optB88-vdW//rev-vdW-DF2 predicts that the elementary step Ru(C2H4)Cl3* + * → RuCl3* + C2H4* on Ru(0001) (remark: the same calculation in rev-vdW-DF2 missed its lab check; further bonds break past the saddle) has an E_TS − E_IS, with the adsorbed reactant as initial state of 0.55 eV.

r2SCAN+rVV10//rev-vdW-DF2 gives the elementary step MoCl5* → MoCl4* + Cl* on H-covered Mo(110) with 5.3 preadsorbed H atoms per nm² (1.12 nm² surface supercell) (remark: the same calculation in rev-vdW-DF2 missed its lab check on clean surfaces' barriers; it may split as it lands; further bonds break past the saddle) an E_TS − E_IS, with the adsorbed reactant as initial state of 0.02 eV.